formula	symmetry	system	method	remark	result
wurtzite AlN	P63mc	Ni interstitial (Ni(i)), charge +1, 1 unpaired electron	DFT-r2SCAN	-	separation between the nickel atom and each of its 2 nearest nitrogen atoms 1.97 angstrom; force constant k of the Ni–N stretch (2 nearest N atoms) 8.7 eV/Å²; 3rd shortest Ni–N interatomic distance 1.99 angstrom; spring constant for stretching between nickel and the 3rd closest nitrogen atom 8.5 eV/Å²; separation between the nickel atom and each of its 3 nearest aluminum atoms 2.28 angstrom; force constant k of the Ni–Al stretch (3 nearest Al atoms) 7.2 eV/Å²
one fluorine atom introduced into the amorphous W64B20N16 structure	-	in one cell, at the most stable site, with nearby atoms W 2.08, W 2.18, W 2.30 Å away, without zero-point energy	PBEsol on rescaled r²SCAN geometries	not checked against measurements; a most stable site has a host atom moved to another place, and a lower one may have been missed; a learned potential made the glass	energy of solution per solute atom at the most favorable site with respect to gas-phase F2 -1.79 eV
anatase TiO2 with 1 Lu for Ti and 1 F for O in 16 formula units	-	lowest arrangement found, stress-free, space group Pm, the ideal anatase cell's axes a ≤ b, single domain at 0 K and fixed strain	r²SCAN+rVV10 with PBEsol's Born charges and ε∞	this method missed its lab check; functionals disagree on whether it's polar; the cell is polar, so this may be a frozen ferroelectric's response	average total (electronic + ionic) dielectric constant 62.2; static dielectric constant along a 50.7; static permittivity in the b direction 110; static dielectric constant along c 25.9
MgO	Fm-3m	Fe on Mg's site, net spin 4 μB at charge +2 and 5 μB at charge +1	DD-r²SCAN	-	configuration-coordinate difference ΔQ between the q = +2 and q = +1 equilibrium geometries 1.53 amu^½ Å; largest atom displacement on changing charge state, +2/+1 0.15 angstrom
Cl diffusion toward the bulk at the Cu(100) surface	-	1.7 Cl atoms/nm², from its most stable site on the surface to that 2.15 to 4.3 Å deep	RPBE + harmonic transition-state theory on rescaled rev-vdW-DF2 geometries and vibrations	not checked against measurements; a lower route may have been missed; the saddle leads to a state with a displaced host atom	rate constant at 200 °C expressed as log₁₀(k/s⁻¹) -47.4; rate constant at 300 °C expressed as log₁₀(k/s⁻¹) -37.1; rate constant at 400 °C expressed as log₁₀(k/s⁻¹) -29.9
deprotonation of [Fe(C10H13N2O8)(H2O)] to [Fe(C10H12N2O8)(H2O)]⁻ and H⁺ in aqueous solution	-	ligand, in any protonation state: ethylenediaminetetraacetate	ωB97M-V/C-PCM//B3LYP-D4 with no outer waters and a literature proton hydration energy	the same calculation in ωB97M-V/SMD missed its lab check	acid dissociation constant (pKa) at 25 °C -5.4
substitutional Hf on the Si site near the interface of orthorhombic Hf0.5Zr0.5O2(100) on amorphous SiO2	-	1.2 Å into the amorphous SiO2 from interface 2, at a site bonded to 4 O	HISS	one site in one model; a metastable level in HSE06; its rebonding leaves an atom further out short of a bond; involves a charge at which the stack's own anions bond to each other; the same calculation in HSE06 missed its lab check	trap energy above the o-Hf0.5Zr0.5O2 valence band maximum, +2/+1 transition 2.00 eV
rutile SnO2	P42/mnm	Cd on Sn's site, net spin 2 μB at charge 0 and 1 μB at charge -1	HISS	such values missed their lab check	vertical luminescence energy for conduction-band electron capture, initial defect charge 0 1.03 eV; vertical optical ionization energy, electron to the conduction band, initial charge state -1 3.53 eV; vertical emission energy for radiative capture of a hole by the defect in charge state -1 0.52 eV; vertical photoionization energy for hole emission from charge state 0 3.02 eV
HfO2	Pca21	In incorporated on the Hf sublattice (In(Hf)), net spin 2 μB at charge +1 and 1 μB at charge 0	DFT-r2SCAN	the same atoms are lower as another defect; one charge would lose its carrier to a band; from an extrapolated curve; such barriers missed their lab check, and real ones can be far lower	classical activation energy for hole capture at charge 0, from the CC diagram 0.22 eV; Marcus barrier for hole capture in charge state 0 0.23 eV
wurtzite AlN co-doped with Ca (16.7% of cation sites) and Hf (16.7% of cation sites)	-	(0001) film at -1% biaxial strain, one quasi-random Al32Ca8Hf8N48 cell, uniform polarization reversal through the layered hexagonal structure	DFT-r2SCAN	not checked against measurements	polarisation switching barrier 383.8 meV per formula unit; reaction energy of polarization switching, E_final − E_initial, without dopant rearrangement -14.0 meV per formula unit; spontaneous polarization Ps (half the switched charge along c) 117.9 μC cm⁻²
amorphous indium-gallium oxide (1:5 In:Ga)	-	Ga atom (bonded to 4 O; to 5 O without the defect; 3.67 Å from the defect) at an O vacancy (charge 0; the missing O was bonded to 3 Ga; nearest metals Ga at 1.5 Å, Ga at 1.8 Å, Ga at 2.4 Å, Ga at 2.9 Å and In at 3.6 Å)	DFT-r2SCAN	such values missed their lab check; a learned potential made the glass	⁷¹Ga quadrupolar coupling constant C_Q 29.1 MHz; quadrupolar asymmetry parameter ηQ 0.10
4H-SiC	-	defect pair of S incorporated on the C sublattice and an O interstitial (S(C)–O(i)), 4H polytype, charge +1, spin 1/2, on the quasi-cubic site of C, about C1 symmetry, nucleus: O with 3 Si at 1.67 to 1.78 Å, part of the defect, 2.1 Å from the atom with the most spin	r²SCAN on HSE06 geometries	this charge is never the stable one	e²qQ/h for ¹⁷O 4.68 MHz; local spin population from Voronoi analysis 0.118 electrons
the reaction (CH3)2NNH2* → N(CH3)2* + NH2* on Ru(0001) precovered with 9.8 CO per nm²	-	1.02 nm² cell	harmonic transition-state theory on rev-vdW-DF2	this method missed its lab check on clean surfaces' barriers; the layer rearranges into a higher form than its reference, and a lower one may exist; may be too fast, as any rise to the separated fragments isn't counted	200 °C forward rate constant, log10(k/s⁻¹) 2.8; 300 °C forward rate constant, log10(k/s⁻¹) 4.6; 400 °C forward rate constant, log10(k/s⁻¹) 6.0
CHCHCC* on Al/Cu-terminated η2-CuAl(001), Miller indices in the b < c < a setting	-	-	r²SCAN+rVV10//rev-vdW-DF2	the same calculation in rev-vdW-DF2 missed its lab check	ΔEf [CH4(g)/H2(g) reference] 6.85 eV
amorphous In2O3	-	O atom (bonded to 4 In at 2.13 to 2.32 Å), defect-free, quenched sample 5	r²SCAN with semicore states	such values missed their lab check; a learned potential made the glass	¹⁷O NMR quadrupolar coupling parameter C_Q -2.49 MHz
amorphous indium-gallium oxide (2:1 In:Ga)	-	In atom (bonded to 5 O and 1 H; to 6 O without the defect; 2.07 Å from the defect) at an O vacancy holding one H (charge -1; as H on metal; the missing O was bonded to 3 In and 1 Ga; nearest metals In at 1.9 Å, Ga at 2.1 Å, In at 2.1 Å, In at 2.6 Å and In at 3.3 Å)	HSE06 on r²SCAN geometries	such values missed their lab check, which had only other elements; a learned potential made the glass; the structure isn't a minimum in HSE06; it may ionize in a larger cell; metals trap two of the electrons, and in HSE06 such forms are almost never as stable as charge +1	¹¹⁵In quadrupolar coupling constant C_Q -217 MHz
α-quartz SiO2	P3221	B on Si's site next to interstitial Li, in its lowest form at each charge	DFT-HSE06	not checked against measurements	minimum principal component of the elastic dipole tensor for q = 0 (positive = expansive) -4.3 eV; median of the three elastic dipole tensor eigenvalues for the defect with charge 0 (positive when the crystal tends to expand) -2.2 eV; P1 in the 0 charge state (elastic dipole principal values ordered P1 ≥ P2 ≥ P3, positive for dilatation of the crystal) 0.0 eV
otherwise H-passivated (110) surface of Si	-	band of the Si-Si stretch of SiH2 bonded to two Si (mixed with the Si-Si stretch of SiH3 bonded to Si; one mode per cell) at the reacting site before the step Si2H5* → SiH* + SiH4(g) (at two bonded surface atoms (Si-Si2H5 and Si-H)), 1.3 nm² cell	r²SCAN+rVV10	less sure, as it couples to atoms that were held	harmonic vibrational frequency 460 cm⁻¹
antiparallel CdI2-type ZnI2 bilayer, AbC AcB → AbC BaC interlayer sliding	-	sites lettered from the bottom, anions in capitals	rev-vdW-DF2	not checked against measurements	in-plane lattice constant held at the single-layer value 4.040 angstrom; change in the electrostatic potential discontinuity, top-side minus bottom-side vacuum -17.5 mV; switchable 2D sheet polarization (half the size of the change in dipole per area normal to the plane) 0.078 pC/m; C11 component of the monolayer's 2D stiffness tensor 34.8 N/m; C12 component of the monolayer's 2D stiffness tensor 14.6 N/m
transition state for diffusion of F into the N-terminated ε-TaN(10-11) surface	-	the most weakly bound atom of an adsorbed layer of 4.8 F atoms/nm² (4 per cell), with the others left on the surface, between its most stable site on the surface and that up to 2.15 Å deep	rev-vdW-DF2	the saddle leads to a state with a displaced host atom	z(F) − z(top atoms of clean surface) -1.21 angstrom; minimum F–Ta interatomic distance 2.08 angstrom; minimum F–N interatomic distance 2.41 angstrom; d(F–F) to the nearest other atom of the adlayer 3.65 angstrom; Bader charge on F -0.84 e
GeSe2 with an amorphous structure	-	one Kr atom, at one cell's bottleneck, centred 2.23 Å from the nearest atom of the undisturbed glass, closest contact Kr to Se 3.14 Å	PBE0-D3(BJ) on r²SCAN+rVV10 geometries	not checked against measurements; a learned potential made the glass	bottleneck energy of the easiest permeation path through the glass, relative to the permeant in vacuum 1.07 eV
Si2N2O with an amorphous structure	-	reaction Si-N + HCl → Si-Cl + H-N of one molecule with one Si-N bond, at one 1.73 Å bond picked for a low transition state, with the attacked Si bonded to 1 O and 3 N, and the leaving N to 3 Si at angles of 93° and 156° to the bond	PBE0-D3(BJ) on r²SCAN+rVV10 geometries	a learned potential made the glass	computed Γ-point band gap of the cell before the molecule is introduced 4.96 eV; computed Eg(Γ) of the cell in the reactant complex 4.94 eV
amorphous indium-zinc oxide (1:3 In:Zn)	-	O atom (bonded to 1 In and 3 Zn; 2.91 Å from the defect) at an O vacancy with one H 3.4 Å away (charge -1; as H on metal; the missing O was bonded to 3 In and 1 Zn; the metals nearest to the vacant site are In at 1.7 Å, Zn at 2.0 Å, Zn at 2.2 Å, Zn at 2.7 Å and Zn at 3.0 Å)	DFT-r2SCAN	such values missed their lab check; a learned potential made the glass; it may ionize in a larger cell; metals trap two of the electrons, and in HSE06 such forms are almost never as stable as charge +1; the sign means little, as η is near 1	¹⁷O NMR quadrupolar coupling parameter C_Q -2.39 MHz; quadrupolar asymmetry parameter ηQ 0.99
TaN(001)/a-SiO2/TaN(001) stack with 4.0 extra O atoms per nm²	-	O atom (bonded to 1 Si at 1.60 Å and 1 Ta at 1.88 Å with an angle of 176°; 3.1 Å from the defect's centre; 1.8 Å into the amorphous SiO2 from the electrode's outer plane) at O on N's site (in the electrode's outer plane) in a stack	r²SCAN ΔSCF	atoms' shifts narrowly missed their lab check; one small model of the interface; the shift's zero is unsure by a few tenths of an eV	EB(O 1s) − ⟨EB⟩(O 1s in defect-free amorphous SiO2, 3–5.5 Å from the metal) -1.54 eV
Al2O3/Ge(001) interface with a nearby oxygen vacancy	-	6.0 Å into the amorphous Al2O3 from interface 1, the upper (001) face of Ge against Al2O3, at a site bonded to 3 Al	DFT-HSE06	one site in one model; one charge is only metastable; includes a wider rearrangement of the stack; this method missed its lab check; includes rebonding	configuration-coordinate difference ΔQ between the +1 and 0 charge states 4.4 amu^½ Å
Al(C2H5)2(MeCp) adsorbed on Al-terminated D023-ZrAl3(110)	-	-	r²SCAN+rVV10//rev-vdW-DF2	the same calculation in rev-vdW-DF2 missed its lab check on binding energies; some starts fell apart, so it may be short-lived	adsorption Gibbs free energy ΔG_ads(T, p) at T = 200 °C and p = 10 Pa, harmonic approximation 0.18 eV; adsorption Gibbs free energy ΔG_ads(T, p) at T = 300 °C and p = 10 Pa, harmonic approximation 0.47 eV; adsorption Gibbs free energy ΔG_ads(T, p) at T = 400 °C and p = 10 Pa, harmonic approximation 0.75 eV
hydrogen-free a-SiOC containing 9 at.% carbon (Si42C10O64 cell)	-	reaction Si-C + HBr → Si-Br + H-C of one molecule with one Si-C bond, at one 1.89 Å bond picked as typical, with the attacked Si bonded to 2 O and 2 C, and the leaving C to 4 Si at angles of 82°, 112° and 120° to the bond, with the molecule beside it, before it reacts	r²SCAN+rVV10	the glass is a bond-switching model	internuclear distance r between the attacked silicon and the leaving carbon 1.89 angstrom; d(Si–Br) between the attacked atom and the Br from the molecule 5.99 angstrom; distance between the Br of the molecule and the transferred H 1.43 angstrom; interatomic distance between the departing C and the migrating H 4.75 angstrom
Mo	Im-3m	cleavage along a (100) plane doped with Mn at Mo sites, 2.52 Mn per nm² or 1 per 4 primitive cells of the plane, neutral cell, cut between atomic planes 1.58 Å apart	RPBE on rescaled r²SCAN geometries	not checked against measurements; may be of another magnetic state	change in the work of rigid separation from the pure host value, per manganese atom -1.25 eV; σ_max of the rigid traction–separation curve (estimated at the r²SCAN peak position) 35.2 GPa; relative change in maximum cleavage stress with respect to the pristine crystal, estimated at the separation where the r²SCAN traction peaks -5.2 %
MgZn7Se8	F-43m	Be incorporated on the Zn sublattice (Be(Zn)), an ordered alloy, on the 24g site with 4 Se neighbours at a mean 2.46 Å	DFT-HSE06	-	nearest-neighbor Be-Se distance (charge state 0) 2.26 angstrom; off-center distance of the Be dopant, charge state 0 0.02 angstrom
BP (F-43m) with Be on 3.12% of the B sites (1.3×10²¹ cm⁻³)	-	periodic array of neutral dopants, at the undoped r2SCAN lattice, no spin-orbit coupling	DFT-r2SCAN	not checked against measurements	shift of the valence band maximum on doping, referenced to the host atomic cores 0.161 eV; spectral weight retained by the valence band edge 94 %; atom-projected weight of Be at the valence band edge EV 2.9 %; CBM shift upon doping, with host-core alignment 0.092 eV; Bloch character retained by the conduction band edge 98 %; beryllium character of the conduction band edge 0.8 %
clean GaN(10-10)	-	ordered monolayer of the carboxylic acid C11H5F17O2 (R-COOH → RCOO* + H*, R = 1H,1H,2H,2H-perfluorodecyl, H* on a surface anion), 3.04 molecules per nm², 1 per cell	rev-vdW-DF2	this kind of calculation missed its lab check; such changes were mostly too negative	coating-induced work function change Δφ from the vacuum level shift under flat-band conditions 0.10 eV
initially clean TiN(100) surface with H added to a coverage of 5.6 × 10¹⁴ cm⁻²	-	recoil ejection of TiH from the surface, kick along the outward normal to the group TiH as a whole with ligands that it shared with its neighbours, which has 4 Ti-N and 3 H-Ti bonds to the surface and whose Ti lies 2.37 Å below the highest atom, 0.71 nm² cell at 0 K	DFT-r2SCAN	not checked against measurements	unrelaxed binding energy of TiH (cost of removal as a neutral unit, all atoms fixed) 8.78 eV